DFT results

## LaO6TaTi (Pna21, no. 33)
r2SCAN results
remark: without LO-TO splitting
top optical phonon: 853 cm-1

## O8P2SnSr (C2/c, no. 15)
r2SCAN results
remark: without LO-TO splitting
top optical phonon: 1199 cm-1